iridium (111) surface, bare before adsorption, with 11.8 × 10¹⁴ O atoms/cm² adsorbed (0.76 nm² cell) was studied in r²SCAN+rVV10 (remark: a rebuilt layer, which a real surface needn't reach; from a provisional projection), where its ICOHP_avg before modification (unbroken backbonds to Ir neighbors, lifted surface Ir coordinated to 4 added O) equals -1.57 eV and its mean ICOHP of the surviving back bonds to iridium after modification, for a lifted surface iridium atom bonded to 4 of the added oxygen atoms equals -0.71 eV.